Formula & Symmetry & System & Theory & Remark & Surface energy per unit area [J m⁻²] \\
\hline
Zr3Al & Pm-3m & (111) surface, 7.6 Å film & r2SCAN & doubtful: it includes the strain energy of another functional's geometry & 1.84 \\
Al1 Ga1 N1 P1(11-20) surface & P3m1, No. 156 & 8.9 Å film & PBE & - & 0.34 \\
ordered Ga0.5Al0.5N(11-20) surface & P3m1, No. 156 & 4.7 Å film & PET-MAD-S 1.6 (machine-learned potential) & - & 2.25 \\
As2 O1 Si2(0 1 0) surface & Cmc2_1, No. 36 & 6.3 Å film & MACE-MPA-0 (machine-learned potential) & - & 0.23 \\